Calculated properties

formula; case; theory; remark; result
an adlayer of atomic I on Al-terminated D023-ZrAl3(110); 1.47 nm² cell; r2SCAN+rVV10//rev-vdW-DF2; not checked against measurements; "average formation energy per adsorbed species at 0.7 per square nanometre, relative to I2 in the gas phase -2.12 eV; average formation energy per adsorbed species at 2.0 per square nanometre, relative to I2 in the gas phase -2.13 eV; average formation energy per adsorbed species at 2.7 per square nanometre, relative to I2 in the gas phase -2.03 eV; average formation energy per adsorbed species at 4.1 per square nanometre, relative to I2 in the gas phase -1.94 eV; average formation energy per adsorbed species at 4.8 per square nanometre, relative to I2 in the gas phase -1.87 eV; average formation energy per adsorbed species at 5.4 per square nanometre, relative to I2 in the gas phase -1.79 eV"
atomic P adlayer on Rh(100); simulation cell of 1.16 nm² in the surface plane; r2SCAN+rVV10//rev-vdW-DF2; -; "mean formation energy per adsorbate at 10.3 per nm², against PH₃(g) and H₂(g) -2.15 eV; mean formation energy per adsorbate at 13.8 per nm², against PH₃(g) and H₂(g) -1.57 eV"
adlayer of EtCp on Al-terminated Ni2Al3(10-11); simulation cell of 1.93 nm² in the surface plane; rev-vdW-DF2; not checked against measurements; "mean formation energy per adsorbate at 0.5 per nm², against CH₄(g) and H₂(g) 5.30 eV; mean formation energy per adsorbate at 1.0 per nm², against CH₄(g) and H₂(g) 5.36 eV; mean formation energy per adsorbate at 1.6 per nm², against CH₄(g) and H₂(g) 5.47 eV; mean formation energy per adsorbate at 2.1 per nm², against CH₄(g) and H₂(g) 5.52 eV; mean formation energy per adsorbate at 2.6 per nm², against CH₄(g) and H₂(g) 5.67 eV; mean formation energy per adsorbate at 3.1 per nm², against CH₄(g) and H₂(g) 5.92 eV"
an adlayer of atomic Al on Al/Cu-terminated θ-CuAl2(101); 1.41 nm² cell; rev-vdW-DF2; "not checked against measurements; at best metastable in rev-vdW-DF2"; average formation energy per adsorbate with respect to solid Al, 17.1 adsorbates/nm² 0.02 eV
an adlayer of Cp on Ir(100); 1.86 nm² cell; optB88-vdW//rev-vdW-DF2; "not checked against measurements; a forced packing, past saturation"; "mean formation energy per adsorbate at 3.8 per nm², against CH₄(g) and H₂(g) 4.12 eV; mean formation energy per adsorbate at 4.3 per nm², against CH₄(g) and H₂(g) 4.58 eV; mean formation energy per adsorbate at 4.8 per nm², against CH₄(g) and H₂(g) 5.02 eV"